Simulation summary

crystal; system; theory; remark; result
α-cristobalite SiO2(101) with 4.9 single silanols per nm²; "band of the rock of CH3 bonded to Si (the highest in wavenumber of 3 such; 3 modes per cell) at the reacting site before the step O-SiMe3* + Si2Cl6 → O-Si(SiCl3)Cl2* + SiMe3Cl (earlier: SiMe3(NMe2) binds at O-H and loses NMe2 as HNMe2; SiCl3 = trichlorosilyl), 1.6 nm² cell"; r2SCAN+rVV10; such values missed their lab check in r2SCAN+rVV10; "minimum harmonic wavenumber among the band's modes 852 cm⁻¹; harmonic frequency ω of the band's highest-frequency mode 875 cm⁻¹; harmonic vibrational wavenumber for light polarised along the surface normal 875 cm⁻¹; harmonic IR band position for light polarized parallel to the surface 855 cm⁻¹"
Si(100)-(2×1), with one NH2 and one H on each dimer, and every NH2 on the same side of the row; band of the bend of SiH bonded to three Si (2 modes per cell) at the reacting site after the step N-H* + Hf(NEtMe)4 → N-Hf(NEtMe)3* + HNEtMe, 1.2 nm² cell; r2SCAN+rVV10; the product may have lower forms; "minimum harmonic wavenumber among the band's modes 600 cm⁻¹; harmonic frequency ω of the band's highest-frequency mode 619 cm⁻¹"
pristine Ir(111); band of the antisymmetric deformation of CH3 bonded to O (2 modes per cell) at the reacting site before the step OMe* + H* → MeOH (earlier: MeOH dissociates at a bond to H), cell covering 1.0 square nanometres; r2SCAN+rVV10; such values missed their lab check in r2SCAN+rVV10; "minimum harmonic wavenumber among the band's modes 1405 cm⁻¹; harmonic frequency ω of the band's highest-frequency mode 1425 cm⁻¹"
bare Cu(111); band of the antisymmetric Mo-C stretch of C bonded to Mo and O (3 modes per cell) at the reacting site after the step Mo(CO)6 → Mo(CO)5* + CO*, 0.9 nm² cell; r2SCAN+rVV10; "such values missed their lab check in r2SCAN+rVV10; the product may have lower forms"; "minimum harmonic wavenumber among the band's modes 385 cm⁻¹; harmonic frequency ω of the band's highest-frequency mode 401 cm⁻¹"
pristine Al(111); "band of the antisymmetric Mo-F stretch of F bonded to Al and Mo (mixed with the motion of the slab's own bonds; 2 modes per cell) at the reacting site after the step MoF6 → MoF5* + F*, cell covering 1.1 square nanometres"; r2SCAN+rVV10; "such values missed their lab check in r2SCAN+rVV10; the product may have lower forms; less sure, as it couples to atoms that were held"; "minimum harmonic wavenumber among the band's modes 338 cm⁻¹; harmonic frequency ω of the band's highest-frequency mode 352 cm⁻¹"
amorphous InGaZnO4 with 6.9 OH per nm²; band of the O-H stretch of OH bonded to Ga and In (2 modes per cell) at the reacting site before the step O-H* + AlMe3 → O-AlMe2* + CH4, 1.2 nm² cell; r2SCAN+rVV10; "such values missed their lab check in r2SCAN+rVV10; one small patch, and a learned potential made the glass"; "minimum harmonic wavenumber among the band's modes 3772 cm⁻¹; harmonic frequency ω of the band's highest-frequency mode 3804 cm⁻¹; harmonic vibrational wavenumber for light polarised along the surface normal 3794 cm⁻¹; harmonic IR band position for light polarized parallel to the surface 3782 cm⁻¹"
aminated monoclinic HfO2(001), with 3.8 bridging NH2 and 3.8 bridging OH per nm²; "band of the twist of NH2 bonded to two Hf (mixed with the wag of NH2 bonded to two Hf; 3 modes per cell) at the reacting site before the step N-H* + HfCl4 → N-HfCl3* + HCl, 1.1 nm² cell"; r2SCAN+rVV10; such values missed their lab check in r2SCAN+rVV10; "minimum harmonic wavenumber among the band's modes 682 cm⁻¹; harmonic frequency ω of the band's highest-frequency mode 692 cm⁻¹"
Ru(0001) with 0.25 ML of O in hcp hollows, (2×2); "band of the rock of CH3 bonded to N (mixed with the antisymmetric deformation of CH3 bonded to N; the highest in wavenumber of 3 such; 4 modes per cell) at the reacting site after the step Hf(NMe2)4 → Hf(NMe2)3* + NMe2*, cell covering 1.0 square nanometres"; r2SCAN+rVV10; "such values missed their lab check in r2SCAN+rVV10; the product may have lower forms"; "minimum harmonic wavenumber among the band's modes 1220 cm⁻¹; harmonic frequency ω of the band's highest-frequency mode 1266 cm⁻¹"